First-principles data

| formula | theory | magnetization M [μB/atom] |
|---|---|---|
| α-P4S4 | r2SCAN+rVV10 | 0.00 |